a 6-atom W cluster on Si(111), with one CH3 on each top Si atom, lowest form found, unreacted with the surface / rev-vdW-DF2 (remark: the same calculation in r2SCAN+rVV10 missed its lab check; the intact adatom is only metastable; rests on an intact structure that is metastable against reacting with the surface) / island binding energy per atom with respect to well-separated adatoms (> 0 if bound): 4.85 eV / binding energy of one atom to the rest of the adsorbed cluster, relative to an isolated adatom (positive if bound): 6.29 eV
4-atom Zn cluster on the bare NiAl(110) surface, most stable structure located, not reacted with the substrate / r2SCAN+rVV10 (remark: this method missed its lab check; a larger cell may hold a lower, longer shape) / island binding energy per atom with respect to well-separated adatoms (> 0 if bound): 0.08 eV / binding energy of one atom to the rest of the adsorbed cluster, relative to an isolated adatom (positive if bound): 0.11 eV / energy per atom above the bulk-metal reference: 0.09 eV / average binding energy per atom of the supported cluster, free-atom reference (positive = bound): 1.59 eV / splitting energy into 2-atom + 2-atom adsorbed clusters: 0.22 eV
Ru_5/SiO2(101) (α-cristobalite, 2.4 OSiMe3 nm⁻², 2.4 OH nm⁻²), most stable structure located, not reacted with the substrate / r2SCAN+rVV10 (remark: this method missed its lab check; may include a change of the surface itself; an atom lies within the surface; rests on an intact structure that is metastable against reacting with the surface) / island binding energy per atom with respect to well-separated adatoms (> 0 if bound): 2.44 eV / binding energy of one atom to the rest of the adsorbed cluster, relative to an isolated adatom (positive if bound): 3.32 eV / energy per atom above the bulk-metal reference: 3.31 eV / average binding energy per atom of the supported cluster, free-atom reference (positive = bound): 3.36 eV / splitting energy into 3-atom + 2-atom adsorbed clusters: 4.32 eV
In_4 on unpassivated Ge(100) p(2×2) (buckled-dimer reconstruction), most stable structure located, not reacted with the substrate / r2SCAN+rVV10 (remark: this method missed its lab check) / island binding energy per atom with respect to well-separated adatoms (> 0 if bound): 0.35 eV / average binding energy per atom of the supported cluster, free-atom reference (positive = bound): 2.88 eV / splitting energy into 2-atom + 2-atom adsorbed clusters: 0.07 eV
a 6-atom Mn cluster on Mo(110), lowest form found, unreacted with the surface / DFT (PBEsol) (remark: the same calculation in r2SCAN+rVV10 missed its lab check) / island binding energy per atom with respect to well-separated adatoms (> 0 if bound): 0.44 eV / binding energy of one atom to the rest of the adsorbed cluster, relative to an isolated adatom (positive if bound): 0.66 eV / average binding energy per atom of the supported cluster, free-atom reference (positive = bound): 4.14 eV / splitting energy into 4-atom + 2-atom adsorbed clusters: 0.80 eV / splitting energy into 3-atom + 3-atom adsorbed clusters: 0.87 eV
3-atom Au cluster on the bare InP(110) surface, most stable structure located, not reacted with the substrate / rev-vdW-DF2 (remark: the same calculation in r2SCAN+rVV10 missed its lab check) / island binding energy per atom with respect to well-separated adatoms (> 0 if bound): 0.49 eV / binding energy of one atom to the rest of the adsorbed cluster, relative to an isolated adatom (positive if bound): 0.49 eV / energy per atom above the bulk-metal reference: 0.52 eV / average binding energy per atom of the supported cluster, free-atom reference (positive = bound): 2.85 eV
5-atom Au nanocluster on a single-layer 1T-PtSe2 nanosheet, most stable structure located, not reacted with the substrate / r2SCAN+rVV10 (remark: this method missed its lab check; the flat form isn't level) / island binding energy per atom with respect to well-separated adatoms (> 0 if bound): 0.94 eV / binding energy of one atom to the rest of the adsorbed cluster, relative to an isolated adatom (positive if bound): 1.36 eV / energy per atom above the bulk-metal reference: 1.32 eV / average binding energy per atom of the supported cluster, free-atom reference (positive = bound): 2.50 eV / splitting energy into 3-atom + 2-atom adsorbed clusters: 1.57 eV
a 2-atom Mn cluster on Ti(0001), lowest form found, unreacted with the surface / r2SCAN+rVV10 (remark: this method missed its lab check; the slab's magnetism may be an artefact; its magnetic state differs between methods) / island binding energy per atom with respect to well-separated adatoms (> 0 if bound): 0.07 eV / binding energy of one atom to the rest of the adsorbed cluster, relative to an isolated adatom (positive if bound): 0.13 eV / average binding energy per atom of the supported cluster, free-atom reference (positive = bound): 3.15 eV